TiBiSe2 in P-6m2 by TM (remark: doubtful) → density of states within about 0.2 eV of the Fermi level 0.531 states/eV per atom
chalcopyrite ZnGeAs2 in I-42d by DFT (r2SCAN) → energy of formation -0.23 eV per atom [experiment: formation enthalpy -73.2 kJ/mol]